DFT results

Within GGA-PBE, the YIn2N3 (10-10) surface in P-3m1 (d_slab = 11.8 Å) is found to have a surface energy σ of 2.1 J/m^2.
Within GGA-PBEsol, the (11-20) face of nickeline (NiAs) (d_slab = 7.3 Å) is found to have a surface energy σ of 1.2 J/m^2.
the ordered Mg0.5Zn0.5O (110) surface in P4/mmm (d_slab = 8.4 Å) was studied in SevenNet-0 (machine-learned potential), where its surface energy σ equals 0.7 J/m^2.
Within revPBE, the Hf2NbN3 (001) surface in Immm (d_slab = 14.2 Å) (remark: doubtful: it includes the strain energy of another functional's geometry) is found to have a surface energy σ of 2.5 J/m^2.
the ordered In0.5Ga0.5Bi (11-20) surface in P3m1 (d_slab = 7.0 Å) was studied in GGA-PBE, where its surface energy σ equals 0.2 J/m^2.
Within PET-MAD-S 1.6 (machine-learned potential), the Ti2NbCN2 (10-10) surface in P-3m1 (d_slab = 7.9 Å) is found to have a surface energy σ of 2.9 J/m^2.
the ThOS (100) surface in P4/nmm (d_slab = 9.8 Å) was studied in GGA-PBEsol, where its surface energy σ equals 1.2 J/m^2.
The (110) face of roquesite (CuInS2) (d_slab = 9.9 Å) was studied in GGA-PBE, where its surface energy σ equals 0.4 J/m^2.